{"compound": "4H-silicon carbide", "space_group": "P6_3mc", "system": "O–H complex (O_i–H_i), spin-1/2 defect in the 0 charge state, near-C1 symmetry, 4H host", "method": "r2SCAN on HSE06 geometries", "remark": "this charge is never the stable one", "total spin population on the C atoms [electrons]": 0.29, "total spin population on the H atoms [electrons]": 0.01, "total spin population on the O atoms [electrons]": 0.01, "total spin population on the Si atoms [electrons]": 0.69}
{"compound": "low quartz (silicon dioxide)", "system": "Ge–C complex (Ge_Si–C_Si), -1 charge state, S = 1/2, symmetry close to C1", "method": "PBEsol on HSE06 geometries", "remark": "this charge is never the stable one", "total spin population on the C atoms [electrons]": 0.01, "total spin population on the Ge atoms [electrons]": 0.42, "total spin population on the O atoms [electrons]": 0.55, "total spin population on the Si atoms [electrons]": 0.02}